First-principles data

crystal  symmetry  theory  DOS at E_F [per eV per atom]
RuCePO  #129  r2SCAN  0.64